First-principles data

Calculations on the scandium bismuth sulfide ScBiS₃ in R3c, No. 161 (uniaxially strained by -0.8% along [11̄00]) with GGA-PBEsol yield a calculated smallest direct gap of 1.519 eV.
With HSE12, we obtain for the rubidium palladium mercury chloride Rb₂PdHg₂Cl₈ in C2/m, No. 12 a calculated smallest direct gap of 3.921 eV.
With r²SCAN, we obtain for ordered RbAgSe₀.₅Te₀.₅ in P6̄m2, No. 187 a calculated smallest direct gap of 0.238 eV.
Calculations on Cs2SrCdBi2 in P-4m2 with HSE12 yield a calculated smallest direct gap of 0.894 eV, a hole mass (harmonic mean over directions) of 0.523 m_e, a shear modulus (Hill average) of 8.75 GPa, a Young's modulus (Hill average) of 22.20 GPa, an elastic constant C11 of 32.93 GPa and an elastic constant C12 of 10.08 GPa.
With HSE, we obtain for BaSrAgBi in F-43m (on the lattice of BaCaAgBi) a calculated smallest direct gap of 0.781 eV.
With LDA, we obtain for ordered Hg₀.₅Mg₀.₅S₀.₂₅Te₀.₅Se₀.₂₅ in Amm2, No. 38 a calculated smallest direct gap of 0.238 eV.
Calculations on the titanium tin oxide TiSnO₄ in I4̄m2, No. 119 (+1.5% biaxial strain parallel to (001)) with M08-HX yield a calculated smallest direct gap of 7.654 eV.
Calculations on ordered Hg₀.₂Cd₀.₈S₀.₂Se₀.₈ in R3m, No. 160 with r²SCAN yield a calculated smallest direct gap of 0.483 eV.
Calculations on Rb₂TeBr₄I₂ in C2/m, No. 12 (at the lattice parameters of K₂TeBr₄I₂) with HSEsol yield a calculated smallest direct gap of 2.517 eV.
Calculations on Rb3AuSeS in R3c (on the lattice of K3AuSeS) with HSE yield a calculated smallest direct gap of 3.372 eV.
With HISS, we obtain for cubic perovskite KZnF₃ (under 20 GPa pressure) a calculated smallest direct gap of 10.87 eV.
With r2SCANh, we obtain for ordered Sn₀.₅Si₀.₁₂₅Ge₀.₃₇₅ in Cm, No. 8 a calculated smallest direct gap of 0.195 eV.
With HLE16, we obtain for the copper mercury tin telluride Cu₂HgSnTe₄ in I4̄2m, No. 121 a calculated smallest direct gap of 0.163 eV.
Calculations on the hafnium tin platinum selenide HfSnPt₂Se₈ in P2/m, No. 10 with HSE06+D3(BJ) yield a calculated smallest direct gap of 0.915 eV and a hole mass (harmonic mean over directions) of 0.319 m_e.
Calculations on MgCdPbZnSe₄ in I4̄, No. 82 ([110] axis strained by +2%, remaining dimensions unchanged) with GGA-PBEsol yield a calculated smallest direct gap of 2.030 eV.
Calculations on LaBiO₂Br₂ in P4mm, No. 99 with SCAN yield a calculated smallest direct gap of 2.739 eV.